Computed values

## Ta8Ni3Pt (P422, tetragonal)
r²SCAN results
cell volume per atom: 16.0 A^3/atom

## InN (P42/mnm, tetragonal), (001) biaxial strain, ε = -1%
r²SCAN results
strain energy: 1.943 meV per atom
half-trace of the in-plane stress tensor (compression negative): -1.718 GPa